Calculated properties

With PBEsol on HSE06 geometries, we obtain for a magnesium–hydrogen defect pair (Mg_Al–H_i) in alpha-alumina (charge +2, spin 1, about C1 symmetry, nucleus: Al with 6 O at 1.83 to 2.01 Å, 1.99 Å from the atom with the most spin) an aluminum-27 nuclear quadrupole coupling eQV_zz/h of 5.08 MHz and a site spin magnetisation (Voronoi-cell integration) of -0.008 electrons.

Calculations on a nitrogen antisite on the aluminum site (NAl) in wurtzite aluminum nitride (P63mc) (charge -1, spin 1/2, about Cs symmetry, nucleus: Al with 4 N at 1.86 to 1.90 Å, 5.4 Å from the atom with the most spin, mean of 2 alike) with HSE06 yield an aluminum-27 nuclear quadrupole coupling eQV_zz/h of 2.15 MHz, an EFG asymmetry (Vxx − Vyy)/Vzz of 0.77 and a site spin magnetisation (Voronoi-cell integration) of 0.001 electrons.